DFT results

compound & space group & case & functional & remark & result \\
\hline
CHCHCCH + O → CHCCHC + OH reaction with all species adsorbed on Rh(100) & - & - & harmonic transition-state theory on rev-vdW-DF2 & this method missed its lab check on barriers & log10 k$_{fwd}$ (s⁻¹ per site, unit coverages) at 200 °C 1.4; log10 k$_{fwd}$ (s⁻¹ per site, unit coverages) at 300 °C 3.4; log10 k$_{fwd}$ (s⁻¹ per site, unit coverages) at 400 °C 4.8; log10 of the reverse rate constant in s⁻¹ at 300 °C, per site at unit coverages 3.9 \\
OH-terminated m-HfO$_{2}$(001) (7.6 bridging OH nm⁻²) & - & surface O atom (bonded to 2 Hf; accepting an H bond from N; 0.8 Å below the adsorbate-free surface's top heavy atom) beside reacted HfCp(NMe2)3 (turned into C11H24HfN3 (with H from the slab, on Hf and O)), coverage 0.95 per nm² & HSE06 ΔSCF on r2SCAN+rVV10 geometries & its lab check passed, but had no case like this; other products may be lower & O 1s binding energy (referenced to the vacuum level of the adsorbate-free surface, calibrated to one measured line) 534.41 eV; O 1s core-level shift with respect to the substrate line -0.90 eV \\
cleavage of adsorbed RuO$_{4}$ to adsorbed RuO$_{3}$ plus adsorbed O on Ru/Si-terminated CsCl-type RuSi(110) precovered to 4.1 N(CH$_{3}$)$_{2}$ per nm² & - & 0.97 nm² cell & harmonic transition-state theory on r2SCAN+rVV10//rev-vdW-DF2 & the same calculation in rev-vdW-DF2 missed its lab check on clean surfaces' barriers; the surface itself rearranges; the layer rearranges into a higher form than its reference, and a lower one may exist; only an estimate, as no saddle converged; may be too fast, as any rise to the separated fragments isn't counted & log10 of the probability of reaction per impinging gas molecule at 300 °C, provided the layer does not block it 0.0 \\
amorphous In-Ga-Zn oxide (In:Ga:Zn = 2:3:1) & - & O atom (bonded to 3 Ga at 1.88 to 1.96 Å), defect-free, quenched sample 6 & r2SCAN with semicore states & such values missed their lab check; a learned potential made the glass & ¹⁷O quadrupole coupling constant (C_Q) 6.06 MHz \\
Ru atom inserted into amorphous Y$_{2}$O$_{3}$ & - & charge -1, mean over cells' lowest sites & DFT (r2SCAN) & this method missed its lab check; a learned potential made the glass; charge or spin leaves the guest in some cells & minimum interatomic distance to Ru 2.13 Å \\
Rh atom inserted into amorphous Ta$_{3}$N$_{5}$ & - & charge +1, Fermi level at mid-gap, mean over cells' lowest sites & DD-PBE0 on r2SCAN geometries & not checked against measurements; a learned potential made the glass & solution energy with a gas-phase Rh atom as reference -5.45 eV \\
Pb-substituted Si$_{3}$Ge (P-4m2, 4.17% of the Si sublattice, dopant concentration 1.5×10²¹ cm⁻³) & - & ordered alloy, periodic array of neutral dopants, site beside 2 Si and 2 Ge, at the undoped r2SCAN lattice, site symmetry mm2, no spin-orbit coupling & DFT (r2SCAN) & not checked against measurements; another form is close in energy, and other methods may prefer it & zone-folding-corrected conduction-band group velocity relative to the undoped band's, at the Fermi level that one electron per dopant would give 1; conduction-band spectral weight after unfolding, at the energy one electron per impurity atom would reach 95 %; site-projected CB weight on Pb (at the filling level for 1 electron/dopant) 4.3 %; CB weight on replaced host atom (undoped, at E$_{F}$ for n = N$_{dopant}$) 3.0 % \\
amorphous SiBCN (hydrogen content 8 at.%, cell composition Si$_{28}$B$_{24}$N$_{54}$C$_{8}$H$_{10}$) & - & one NO molecule, at one cell's bottleneck, in a ring of 5 Si, 2 B and 7 N atoms, centred 1.27 Å from the nearest atom of the undisturbed glass, closest contact N to H 2.08 Å & r2SCAN on r2SCAN+rVV10 geometries & not checked against measurements; the glass is a bond-switching model; the search can miss sites where the gas takes an electron or reacts; for the intact gas, which may also react with the glass & percolation barrier for permeation through the glass, measured from the free gas 1.01 eV \\
AlHI* → AlH* + I* on D0₂₃-ZrAl$_{3}$(110), Al-terminated & - & - & rev-vdW-DF2 & this method missed its lab check & barrier height from the adsorbed reactant to the transition state 0.04 eV \\
pristine Cu$_{2}$O(111) & - & O atom (in CH3O3S; bonded to S; one of 2 alike) of reacted MeSO3H (split into CH3O3S (on Cu) and H (on O)), coverage 0.81 per nm² & r2SCAN ΔSCF on r2SCAN+rVV10 geometries & not checked against measurements; another termination may be more stable; the surface is metastable, as it has a lower form; includes a rearrangement of the slab; other products may be lower & core-level shift (CLS) of O 1s with respect to O bound to S in the free methanesulfonic acid molecule -1.77 eV; initial-state part of the O 1s shift (relative to O bonded to S in gaseous MeSO3H) 0.15 eV; final-state (screening) part of the O 1s shift (relative to O bonded to S in gaseous MeSO3H) -1.92 eV \\
dimer-reconstructed Ge(100)-(2×1) surface with each dimer atom capped by one H & - & etch step Br(g) → Br (on its neighbour Ge), with none of the surface's bonds parted (the first reaction of Br• near the Ge-Ge back bond of (*Ge)GeBr3; once the site has reacted with 2 HBr), 1.28 nm² cell & HSE06-D3(BJ)//r2SCAN+rVV10 & not checked against measurements; its electronic state is in doubt; without the halogen atom's spin-orbit coupling & ΔE from the separated reactants to the product -0.71 eV \\
trimolybdenum silicide & Pm-3n, #223 & Ag solute, rich limits set by the pure elements or spontaneous vacancies, ignoring other compounds & PBEsol on r2SCAN geometries & the same calculation in r2SCAN missed its lab check; this route is in doubt & Mo-rich equilibrium activation enthalpy of diffusion via V_Mo, with its most stable site as the zero of energy 5.98 eV; activation energy for Mo-vacancy-mediated diffusion at equilibrium under Si-rich conditions, referenced to the most stable site 3.72 eV \\
clean GaAs(111)B-2×2 & - & reaction Si2H6(g) → SiH3* + SiH3* (dissociative adsorption) at two atoms of one trimer (bare As and bare As), 1.66 nm² cell & transition-state theory on r2SCAN+rVV10 & this method missed its lab check on barriers & base-10 logarithm of the per-site rate (s⁻¹, per free site) of barrier crossing from the gas at 1 Torr and 400 °C -9.5; base-10 logarithm of the per-site rate (s⁻¹, per free site) of barrier crossing from the gas at 1 Torr and 550 °C -7.3; base-10 logarithm of the per-site rate (s⁻¹, per free site) of barrier crossing from the gas at 1 Torr and 700 °C -5.7; common logarithm of the rate constant in s⁻¹ for the adsorbed reactant to cross the barrier at 400 °C -1.7; common logarithm of the rate constant in s⁻¹ for the adsorbed reactant to cross the barrier at 550 °C 0.9; common logarithm of the rate constant in s⁻¹ for the adsorbed reactant to cross the barrier at 700 °C 2.7 \\
reactant complex of the gas-phase abstraction Ir(EtCp)(CO)2 + OH → Ir(cyclo[C(CHCH3)CHCHCHCH])(CO)2 + H2O & - & doublet & PW6B95-D3(BJ)//ωB97X-D3(BJ) & not checked against measurements & relative enthalpy ΔH at 298 K (isolated reactants taken as zero) -66.1 kJ mol⁻¹ \\
amorphous HfSiO$_{4}$ network & - & reaction Si-O + CH3OH → Si-OCH3 + H-O of one molecule with one Si-O bond, at one 1.63 Å bond picked as typical, with the attacked Si bonded to 4 O, and the leaving O to 1 Si and 1 Hf at an angle of 137° to the bond & r2SCAN on r2SCAN+rVV10 geometries & barely checked against measurements; a learned potential made the glass; other bonds change too; probably about 0.2 eV too low, to judge by coupled cluster on molecules; the search is unsure in glasses with a metal; the highest of 2 saddles; includes the molecule's move from another atom, where it may react more easily; the attacked bond doesn't fully break; a higher saddle may lie on the way & E$_{TS}$ − E(lowest state of the molecule beside the bond) 1.92 eV \\
bond cleavage in CH$_{3}$OH* to yield CH$_{3}$O* and H* on Ru(10-15) with an acetylacetonate adlayer of 1.8 ligands nm⁻² & - & 1.69 nm² cell, acac: acetylacetonate & optB88-vdW//rev-vdW-DF2 & the same calculation in rev-vdW-DF2 missed its lab check on clean surfaces' barriers; the barrier may be too high, as the path starts above the reactants' lowest state; any barrier to entering the layer is left out & apparent activation barrier, referenced to the gas-phase reactant -0.27 eV \\